First-principles data

optB88-vdW//rev-vdW-DF2 run on the reaction cyclo[C(CCH3)CHCH(O)CHCH]* → cyclo[C(CCH2)CHCH(O)CHCH]* + H* on Ru(10-11) (remark: the same calculation in rev-vdW-DF2 missed its lab check) finished: transition-state energy relative to the adsorbed reactant = 0.40 eV